Computed values

1. monoclinic Y3Zn9Al2 [C2/m]: WC near-Fermi-level density of states (DOS, window half-width ≈ 0.4 eV) 0.462 states/eV per atom
2. trigonal CrMo3C2N2 [P3m1], neutral vacant Mo site (next to 6 C), supercell size: 32 atoms: LAK near-Fermi-level density of states (DOS, window half-width ≈ 0.4 eV) 0.283 states/eV per atom
3. trigonal La3RhIn3Sn2 [P31m], neutral vacant Sn site, supercell size: 27 atoms: DFT-r2SCAN near-Fermi-level density of states (DOS, window half-width ≈ 0.4 eV) 0.479 states/eV per atom
4. cubic Fe12PtPd3 [Im-3m], Au-on-Pd substitution, 1 of 6 replaced: OFR2 near-Fermi-level density of states (DOS, window half-width ≈ 0.4 eV) 0.988 states/eV per atom, spin polarisation in the vicinity of the Fermi level -62.25 %, net spin magnetisation per cell 67.58 μB, largest local magnetic moment (spin contribution) 2.737 μB
5. tetragonal SrY3In4 [P4/mmm], neutral vacant Sr site, supercell size: 32 atoms: DFT-r2SCAN near-Fermi-level density of states (DOS, window half-width ≈ 0.4 eV) 0.567 states/eV per atom
6. TaW3S3Se5 [Cm], neutral Ta interstitial, 24-atom cell: HISS (remark: doubtful: the cells may differ in a second way, such as a distortion that only some of them made, so their differences needn't come from the stated change) near-Fermi-level density of states (DOS, window half-width ≈ 0.4 eV) 0.172 states/eV per atom
7. trigonal La2Cu6P3 [P31m], neutral native La interstitial, supercell size: 33 atoms: DFT-r2SCAN near-Fermi-level density of states (DOS, window half-width ≈ 0.4 eV) 0.322 states/eV per atom
8. Sc6As5Te [C2/m], neutral Te-on-Sc antisite (site 2 of 2), 36-atom cell: MS1 near-Fermi-level density of states (DOS, window half-width ≈ 0.4 eV) 0.279 states/eV per atom
9. monoclinic HfTiNiSi3 [Pm]: OFR2 near-Fermi-level density of states (DOS, window half-width ≈ 0.4 eV) 0.667 states/eV per atom
10. tetragonal YTaAl [P4/nmm], neutral Ta antisite on the Al site, supercell size: 24 atoms: DFT-HSE06 near-Fermi-level density of states (DOS, window half-width ≈ 0.4 eV) 0.667 states/eV per atom
11. cubic RhPd7 [Fm-3m]: LAK near-Fermi-level density of states (DOS, window half-width ≈ 0.4 eV) 1.620 states/eV per atom
12. cubic PdAl2 [Fm-3m], Ti-on-Al substitution, 1 of 32 replaced: DFT-HSE06 (remark: doubtful) near-Fermi-level density of states (DOS, window half-width ≈ 0.4 eV) 0.319 states/eV per atom
13. L12 CrPt3, Au-on-Cr substitution, 25% Au-doped: HISS near-Fermi-level density of states (DOS, window half-width ≈ 0.4 eV) 0.481 states/eV per atom, spin polarisation in the vicinity of the Fermi level 15.93 %, net spin magnetisation per cell 13.99 μB, largest local magnetic moment (spin contribution) 3.446 μB
14. orthorhombic Sr2IrPt3Al4 [C222], Fe-on-Pt substitution (4-fold site), 1 of 9 replaced: DFT-PBEsol near-Fermi-level density of states (DOS, window half-width ≈ 0.4 eV) 0.489 states/eV per atom, spin polarisation in the vicinity of the Fermi level -8.10 %, net spin magnetisation per cell 0.277 μB, largest local magnetic moment (spin contribution) 0.499 μB
15. orthorhombic La2ScPd4Sb3 [C222], Sr-on-La substitution, 1 of 6 replaced: DFT-PBEsol near-Fermi-level density of states (DOS, window half-width ≈ 0.4 eV) 0.530 states/eV per atom
16. Zr6CN2 [P-31m]: r²SCAN+D3(BJ) near-Fermi-level density of states (DOS, window half-width ≈ 0.4 eV) 0.748 states/eV per atom
17. trigonal Mg3Y3IrPt2 [P31m], neutral N interstitial, supercell size: 27 atoms: DFT-PBEsol near-Fermi-level density of states (DOS, window half-width ≈ 0.4 eV) 0.571 states/eV per atom
18. SrRh6Ge3Si [P-6m2], neutral Ge-on-Rh antisite (12-fold site), 33-atom cell: DFT-PBEsol near-Fermi-level density of states (DOS, window half-width ≈ 0.4 eV) 0.393 states/eV per atom
19. monoclinic Si4CSnGe2 [Cm]: HISS near-Fermi-level density of states (DOS, window half-width ≈ 0.4 eV) 0.056 states/eV per atom
20. Zr4InN3 [P63/mmc], neutral Zr vacancy (3-fold site), 48-atom cell: DFT-PBEsol near-Fermi-level density of states (DOS, window half-width ≈ 0.4 eV) 0.330 states/eV per atom
21. tetragonal LaPd6Bi [P4/mmm], neutral vacant Pd site (next to 4 La and 8 Pd), supercell size: 32 atoms: HSE03 near-Fermi-level density of states (DOS, window half-width ≈ 0.4 eV) 0.331 states/eV per atom
22. orthorhombic Pt7Cu5 [Pmm2], Co-on-Pt substitution (site 5 of 5), 7.14% Co-doped: DFT-PBEsol near-Fermi-level density of states (DOS, window half-width ≈ 0.4 eV) 0.787 states/eV per atom, spin polarisation in the vicinity of the Fermi level -15.05 %, net spin magnetisation per cell 2.409 μB, largest local magnetic moment (spin contribution) 1.866 μB
23. cubic Mn [I-43m]: DFT-PBEsol (remark: doubtful) near-Fermi-level density of states (DOS, window half-width ≈ 0.4 eV) 1.235 states/eV per atom, spin polarisation in the vicinity of the Fermi level 2.89 %, largest local magnetic moment (spin contribution) 2.491 μB; vs experiment: ordered moment 0.5 μB (α (A12), for Mn, 24g1 site)
24. hexagonal CaIrO3 [P6_322], Ga-on-Ir substitution, 1 of 6 replaced: DFT-r2SCAN near-Fermi-level density of states (DOS, window half-width ≈ 0.4 eV) 0.415 states/eV per atom
25. cubic VNi3Se4 [P-43m], neutral Ni antisite on the vanadium site, supercell size: 32 atoms: r²SCAN+rVV10 near-Fermi-level density of states (DOS, window half-width ≈ 0.4 eV) 0.828 states/eV per atom
26. tetragonal Sc2ZrZn [P4/mmm], neutral Zr antisite on the Zn site, supercell size: 32 atoms: DFT (LDA) near-Fermi-level density of states (DOS, window half-width ≈ 0.4 eV) 1.266 states/eV per atom
27. tetragonal LaAuGa6 [P4/mmm]: WC near-Fermi-level density of states (DOS, window half-width ≈ 0.4 eV) 0.279 states/eV per atom
28. hexagonal LaZnSn [P6_3/mmc], Ba-on-La substitution (site 1 of 2), 1 of 12 replaced: r²SCAN+SOC near-Fermi-level density of states (DOS, window half-width ≈ 0.4 eV) 0.190 states/eV per atom
29. tetragonal LaRuIn5 [P4/mmm], neutral native Ru interstitial, supercell size: 28 atoms: HISS near-Fermi-level density of states (DOS, window half-width ≈ 0.4 eV) 0.332 states/eV per atom
30. gamma2-Mn5Al8 [R3m], Mg-on-Mn substitution (next to 6 Al and 6 Mn), 1 of 10 replaced: DFT-r2SCAN near-Fermi-level density of states (DOS, window half-width ≈ 0.4 eV) 0.492 states/eV per atom, spin polarisation in the vicinity of the Fermi level -25.20 %, largest local magnetic moment (spin contribution) 3.351 μB
31. orthorhombic HfAuIn [Cmcm], Cu-on-Au substitution, 1 of 10 replaced: SOGGA11 near-Fermi-level density of states (DOS, window half-width ≈ 0.4 eV) 0.364 states/eV per atom
32. tetragonal TiPd2 [I4/mmm]: DFT-HSE06 near-Fermi-level density of states (DOS, window half-width ≈ 0.4 eV) 0.429 states/eV per atom